[GeOCl(OH)]²⁻(aq), singlet, trigonal-pyramidal structure; ωB97M-V/SMD//B3LYP-D4 with no outer waters; WBI of the Ge-Cl bond: 0.31; Ge–O(oxo) WBI: 1.17; Ge-OH bond order (Wiberg): 0.64